{"compound": "BaSc6Te8", "space_group": "P2/m", "method": "DFT-PBEsol", "bulk modulus [GPa]": 45}
{"compound": "LaY5W4Sb2O24", "space_group": "P2", "method": "DFT-PBEsol", "heat of formation [eV per atom]": -2.76}